Formula	Space group	Functional	Result
orthorhombic BaCaZnBi2	Cmc21	r²SCAN+rVV10	mean electron mass 0.27 electron masses
hexagonal La2NiPtP2	P-6m2	HSE06 hybrid DFT	calculated band gap with spin-orbit coupling 0.00 eV